Simulation summary

compound & space group & system & functional & result \\
\hline
Cd2TeSe & P-4m2 & - & r²SCAN & Γ-point frequency of the computational cell's topmost phonon branch 168.6 cm-1; mixing energy relative to CdTe and CdSe in the F-43m structure 15.03 meV/atom \\
TiO2 & P3121 & - & LDA & Γ-point frequency of the computational cell's topmost phonon branch 1009 cm-1 \\
LiBiS2 & R-3m & - & r²SCAN & Γ-point frequency of the computational cell's topmost phonon branch 267.7 cm-1 \\
Ca2Ti3O8 & C2/m & - & PET-OMat-S+D3(BJ) (machine-learned potential) & Γ-point frequency of the computational cell's topmost phonon branch 682.3 cm-1 \\
CuAu-ordered InGaP2 & P-4m2 & - & GGA-PBEsol & Γ-point frequency of the computational cell's topmost phonon branch 362.6 cm-1 \\
HfSnC2 & P-4m2 & - & LDA & Γ-point frequency of the computational cell's topmost phonon branch 728.3 cm-1 \\
SnPb3Se4 & Pm-3m & - & r²SCAN & Γ-point frequency of the computational cell's topmost phonon branch 85.54 cm-1 \\
Ga6Te2SeS3 & - & sheet & MACE-MPA-0 (machine-learned potential) & Γ-point frequency of the computational cell's topmost phonon branch 282.4 cm-1 \\
TaAsO5 & P4/nmm & - & GGA-PBE & Γ-point frequency of the computational cell's topmost phonon branch 966.8 cm-1; VRH shear modulus G 60.41 GPa; modulus of elasticity (Hill average) 155.3 GPa; elastic constant C11 275.5 GPa; elastic constant C12 56.24 GPa; elastic constant C13 75.37 GPa \\
zirconium difluoride & - & atomically thin sheet & PET-MAD-S 1.6+D3(BJ) (machine-learned potential) & Γ-point frequency of the computational cell's topmost phonon branch 493.5 cm-1 \\
Ba4SnPbO8 & Cmmm & - & LDA & Γ-point frequency of the computational cell's topmost phonon branch 704.6 cm-1 \\
tiemannite (mercury selenide) & - & - & GGA-PBEsol & Γ-point frequency of the computational cell's topmost phonon branch 166.2 cm-1 \\
Ba2SrHfTi2O9 & P3m1 & - & GGA-PBE & Γ-point frequency of the computational cell's topmost phonon branch 779.2 cm-1 \\
rock-salt lead selenide & Fm-3m & - & SCAN & Γ-point frequency of the computational cell's topmost phonon branch 100.9 cm-1 \\
wurtzite indium nitride & P6_3mc & - & MACE-MPA-0+D3(BJ) (machine-learned potential) & Γ-point frequency of the computational cell's topmost phonon branch 564.8 cm-1 \\
A15 Nb3Ge & Pm-3n & - & GGA-PBE & Γ-point frequency of the computational cell's topmost phonon branch 194.7 cm-1 \\
Al5InN6 & P31m & - & MACE-MPA-0+D3(BJ) (machine-learned potential) & Γ-point frequency of the computational cell's topmost phonon branch 780.7 cm-1; mixing energy relative to AlN and InN in the P63mc structure 14.56 meV/atom \\
AlIn2GaP4 & P-42m & - & PBE+D3 & Γ-point frequency of the computational cell's topmost phonon branch 404.7 cm-1; mixing energy relative to In3GaP4 and Al3GaP4 in the P-43m structure 8.381 meV/atom \\
Ga2TeS & - & sheet & GGA-PBE & Γ-point frequency of the computational cell's topmost phonon branch 301.5 cm-1 \\
ordered CdSe0.5S0.5 & P-4m2 & - & Stillinger-Weber (force field) & Γ-point frequency of the computational cell's topmost phonon branch 368.2 cm-1; mixing energy relative to CdSe and CdS in the F-43m structure 5.056 meV/atom \\
B1 rubidium fluoride & - & - & SevenNet-l3i5 (machine-learned potential) & Γ-point frequency of the computational cell's topmost phonon branch 165.6 cm-1 \\
ordered MgSe0.75S0.25 & Pm-3m & - & r2SCAN+D3(BJ)-ATM & Γ-point frequency of the computational cell's topmost phonon branch 247.0 cm-1; mixing energy relative to MgS and MgSe in the Fm-3m structure 15.86 meV/atom \\
selenium & P3_121 & - & LDA & Γ-point frequency of the computational cell's topmost phonon branch 217.5 cm-1 \\
CsCl-type cesium bromide & Pm-3m & - & r²SCAN & Γ-point frequency of the computational cell's topmost phonon branch 81.27 cm-1 \\
stishovite (SiO2) & P42/mnm & - & GGA-PBEsol & Γ-point frequency of the computational cell's topmost phonon branch 926.2 cm-1 \\
Sc2Si3N4O3 & P-42_1m & - & MACE-MPA-0 (machine-learned potential) & Γ-point frequency of the computational cell's topmost phonon branch 1055 cm-1 \\
CsKAgInBr6 & F-43m & - & SevenNet-l3i5 (machine-learned potential) & Γ-point frequency of the computational cell's topmost phonon branch 164.6 cm-1 \\
Cs3BiSbBr9 & P3m1 & - & GGA-PBEsol & Γ-point frequency of the computational cell's topmost phonon branch 200.1 cm-1; mixing energy relative to Cs3Sb2Br9 and Cs3Bi2Br9 in the P-3m1 structure -0.094 meV/atom \\
Ca2AsBr & P3m1 & - & GGA-PBEsol & Γ-point frequency of the computational cell's topmost phonon branch 241.7 cm-1 \\
ferroelectric lithium niobate & R3c & - & GGA-PBEsol & Γ-point frequency of the computational cell's topmost phonon branch 877.0 cm-1 \\
SnO2 & P6222 & - & GGA-PBE & Γ-point frequency of the computational cell's topmost phonon branch 852.9 cm-1 \\
Bi2Sb2SeS5 & - & sheet & PET-OMAD-S (machine-learned potential) & Γ-point frequency of the computational cell's topmost phonon branch 274.3 cm-1 \\